Calculated properties

r2SCAN run on AgNbTeO6 (P-31c, #163) (remark: has imaginary modes; without LO-TO splitting) finished: top optical phonon = 712 cm-1
r2SCAN run on Pr2O2S (P-3m1) finished: mean longitudinal polar phonon = 55 meV